Simulation summary

Br$_{6}$GaIn$_{5}$ (space group C2/m) by r²SCAN+rVV10 => formation energy -0.64 eV atom⁻¹
Al$_{2}$GeZr (space group I4/mmm) by r²SCAN => formation energy -0.47 eV atom⁻¹
Br$_{6}$Sr$_{2}$Zn (space group P2$_{1}$/c) by r²SCAN+rVV10 => formation energy -1.94 eV atom⁻¹
HfP$_{2}$O$_{7}$ (hafnium pyrophosphate) (space group P$\bar{1}$) by r²SCAN => formation energy -2.87 eV atom⁻¹